amorphous InGaZnO4 with a low mass density of 4.75 g cm⁻³, Zn atom (bonded to 4 O; 3.61 Å from the defect) at an O vacancy holding one H (charge -1; as H on metal; the missing O was bonded to 2 In and 1 Ga; nearest metals Ga at 1.7 Å, In at 1.9 Å, Ga at 3.3 Å, Zn at 3.6 Å and In at 3.7 Å) | LAK on r2SCAN geometries (remark: such values missed their lab check; a learned potential made the glass; it may ionize in a larger cell; metals trap two of the electrons, and in HSE06 such forms are almost never as stable as charge +1) | ⁶⁷Zn NQCC (C_Q) 29.4 MHz